Task: estimate the r2SCAN, for the best-conducting or the mean polarisation result for hexagonal intermetallic Ta2Fe3Co in P63/mmc, no. 194 (remark: above a zero of ε1 at 0.99 eV that is too damped to count).
Answer: energy of the lowest plasmon for the best-conducting or the mean polarisation 8.75 eV

Q: What does r2SCAN, for the best-conducting or the mean polarisation give for orthorhombic intermetallic In6Ga in Pbcm, no. 57?
A: The energy of the lowest plasmon for the best-conducting or the mean polarisation is 11.33 eV.

Q: What does r2SCAN+rVV10, for the best-conducting or the mean polarisation give for cubic In6SnS8 (indium tin sulfide) in Fm-3m, no. 225?
A: The energy of the lowest plasmon for the best-conducting or the mean polarisation is 2.00 eV.

Q: What does r2SCAN, for the best-conducting or the mean polarisation give for cubic ScTiN2 (scandium titanium nitride) in Fd-3m, no. 227?
A: The energy of the lowest plasmon for the best-conducting or the mean polarisation is 1.90 eV.